Simulation summary

La4SeS3Po2 in Cm, monoclinic by Hartree-Fock (remark: doubtful: it includes the strain energy of another functional's geometry) => mixing enthalpy with respect to P-3m1 La2S2Po and P-3m1 La2Se2Po 6.550 meV/atom